DFT results

When hexagonal Al5C3N (P63mc, No. 186) (compare: mixture) is calculated with RPBE against the same mixture, the energy above the competing-phase mixture (RPBE) is 48 meV per atom. We ran RPBE against the same mixture on Cu2TeS3 (Cm) (compare: mixture) and found that its energy above the competing-phase mixture (RPBE) is -22 meV per atom. When orthorhombic U2Co5B4 (Fmmm, No. 69) (compare: mixture) is calculated with RPBE against the same mixture, the energy above the competing-phase mixture (RPBE) is 54 meV per atom. When VWC2 (P63/mmc) (compare: mixture) is calculated with RPBE against the same mixture, the energy above the competing-phase mixture (RPBE) is 40 meV per atom.